crystal & case & functional & remark & initial-state chemical shift of the O 1s binding energy from its mean in the defect-free film [eV] & change in the atom's initial-state O 1s binding energy on introducing the defect [eV] \\
\hline
amorphous In-Zn oxide (In:Zn = 5:1) & O atom (bonded to 4 In; 2.84 Å from the defect) at interstitial H (charge +1; as a hydroxyl; nearest metals Zn at 2.6 Å, In at 2.7 Å, Zn at 2.8 Å, In at 2.9 Å and In at 3.2 Å) & r2SCAN & not checked against measurements; a learned potential made the glass; without the cell's charged background, about 0.2 eV higher per unit of positive charge; with the core hole its sign may differ & 0.58 & 0.03 \\